{"compound": "Ba₂K₃NpS₆", "space_group": "C2/m", "method": "r2SCAN+rVV10 shifted to the HSE06 gap", "refractive index along c* at a wavelength of 589 nm": 2.31, "refractive index at 589 nm for light polarized along b": 2.40, "a-axis refractive index at 589 nm": 2.50}